[PBE] zirconium ruthenium phosphide [P31m, no. 157], neutral ruthenium on the phosphorus site (next to 6 Ru and 3 Zr), supercell size: 27 atoms: N(E) within ~0.4 eV of E_F = 0.510 states/eV per atom
[PBEsol] SnGeC2, two-dimensional structure: a = 3.393 Å, mean NN distance = 1.913 Å, out-of-plane distance between the outermost atoms = 0.000 Å, average bond length from Ge to its 3 closest atoms = 1.894 Å, average bond length from Sn to its 3 closest atoms = 2.031 Å